Task: estimate the r²SCAN+U fit to orders, Monte Carlo result for Ruddlesden-Popper K3Ni2F7.
Answer: Néel temperature from energy mapping 119 K

Task: estimate the r²SCAN fit to orders, Monte Carlo result for Li2MnOSe (I4/mmm, tetragonal) (transition: Néel).
Answer: Néel temperature from energy mapping 127 K

Q: What does r²SCAN+U+rVV10 fit to orders, Monte Carlo give for NiThO3 (Pm-3m)?
A: The Néel temperature from energy mapping is 676 K.

Q: What does r²SCAN+rVV10 fit to orders, Monte Carlo give for CsCrBr2Cl (Cc, monoclinic) (transition: Néel)?
A: The Néel temperature from energy mapping is 233 K.